Calculated properties

Sr3Zn2Si2 (C2/m)
functional: r2SCAN
colour CIELAB (L*): 71
colour CIELAB (a*): 1
colour CIELAB (b*): 1
colour CIELAB (C*): 1

BiHf$_2$Sb (P4mm)
functional: r2SCAN
reflectance (450 nm): 45 %
reflectance (550 nm): 47 %
reflectance (633 nm): 49 %
reflectance (650 nm): 49 %

SnRhTcHf (F$\bar{4}$3m)
functional: r2SCAN
nearest neighbours (Hf–Rh): 2.79 Å
nearest neighbours (Hf–Tc): 2.79 Å
nearest neighbours (Tc–Sn): 2.79 Å

AgPdBa$_2$ (Fm$\bar{3}$m)
functional: r2SCAN
absorption of a small sphere in water (400 to 700 nm): 18 μm²/μm³
absorption of a small sphere in water (700 to 1350 nm): 10 μm²/μm³

CrCuO$_2$ (P6$_3$/mmc)
functional: r2SCAN+U shifted to the HSE06 gap
onset of direct absorption at 1 per μm: 3.73 eV
calculated onset above band gap: 0.37 eV
onset of direct absorption at 10 per μm: 3.93 eV
direct absorption at 589 nm: 0.00 per μm
efficiency of an ideal solar cell 0.5 μm thick by direct absorption: 0.6 %

MoScO$_4$Cl (P4/nmm)
functional: r2SCAN
energy above hull: 0.0 meV/atom
cohesive energy: 5.82 eV/atom
density: 3.20 g/cm³

C4H10CaN2O5 (P-1)
functional: r2SCAN+rVV10
gap slope with pressure: -48.5 meV/GPa
calculated gap slope with log volume: 1.12 eV
calculated least direct gap slope with log volume: 1.08 eV
hydrostatic bulk modulus: 23.0 GPa

Mg$_2$YS$_3$ (P$\bar{3}$m1)
functional: r2SCAN
states at the Fermi level: 0.21 per eV per atom

Ga$_2$AuBa (Cmcm)
functional: r2SCAN
quadrupole coupling size (Ga): 18.4 MHz
highest NQR line (Ga): 9.33 MHz

Pd$_6$ScAs (P4/mmm)
functional: r2SCAN
nearest neighbours (Pd–As): 2.77 Å
nearest neighbours (Pd–Pd): 2.77 Å
nearest neighbours (Sc–Pd): 2.79 Å

LiBH$_4$·H$_2$O (P2$_1$/c)
functional: r2SCAN+rVV10
mean electron effective mass: 0.66 electron masses

La$_3$SbN (P6$_3$/mmc)
functional: r2SCAN+rVV10
states at Fermi level with spin-orbit coupling: 0.61 per eV per atom

AlInPd$_2$Ti$_2$ (P$\bar{6}$m2)
functional: r2SCAN
quadrupole coupling size (In): 247 MHz
highest NQR line (In): 41.2 MHz
field gradient Vzz (Al): 2.55 ×10²¹ V/m²
field gradient's asymmetry (Al): 0.01
quadrupole coupling size (Al): 9.05 MHz
highest NQR line (Al): 2.71 MHz

Pd$_3$NiS$_4$ (P4$_2$/m)
functional: r2SCAN
bulk over shear modulus: 3.40
longitudinal sound speed: 5.28 km/s
transverse sound speed: 2.43 km/s
mean sound speed: 2.73 km/s
Debye temperature: 318 K
minimum lattice thermal conductivity: 0.86 W/(m K)

NbLiCsF$_6$ (P312)
functional: r2SCAN
site moments (Nb): 0.50 μB

Pd$_3$Ba$_4$Si (Pmm2)
functional: r2SCAN
mean interband ε2 from 800 to 2500 nm: 17

MgZn2Ga2 (I4/mmm)
functional: r2SCAN
field gradient Vzz (Mg): 0.48 ×10²¹ V/m²
field gradient's asymmetry (Mg): 0.00
quadrupole coupling size (Mg): 2.31 MHz
highest NQR line (Mg): 0.693 MHz
field gradient Vzz (Zn): -1.18 ×10²¹ V/m²
field gradient's asymmetry (Zn): 0.00

AlY$_3$Ge$_3$ (Cmcm)
functional: r2SCAN
volume: 22 Å³ per atom

Mo$_5$NbTa$_6$ (Cmmm)
functional: r2SCAN
nearest neighbours (Ta–Mo): 2.76 Å
nearest neighbours (Ta–Nb): 2.82 Å

Cu$_2$ScYGe$_2$ (P$\bar{3}$m1)
functional: r2SCAN
field gradient Vzz (Y): -1.50 ×10²¹ V/m²
field gradient's asymmetry (Y): 0.00
field gradient Vzz (Sc): -0.27 ×10²¹ V/m²
field gradient's asymmetry (Sc): 0.00
quadrupole coupling size (Sc): 1.45 MHz
highest NQR line (Sc): 0.310 MHz

In$_5$Br$_4$Cl (R$\bar{3}$m)
functional: r2SCAN+rVV10
volume: 34 Å³ per atom

Cs2TcOF5 (I4mm)
functional: HSE06
calculated band gap: 2.0 eV

Al$_{11}$Cr$_4$ (P$\bar{1}$)
functional: r2SCAN
bulk modulus: 99 GPa

Sr$_4$AsPBr$_2$ (P2/m)
functional: r2SCAN + SOC
valence spin splitting: 0.00 meV
valence spin splitting coefficient α: 0.00 eV Å
conduction spin splitting: 0.00 meV
conduction spin splitting coefficient α: 0.00 eV Å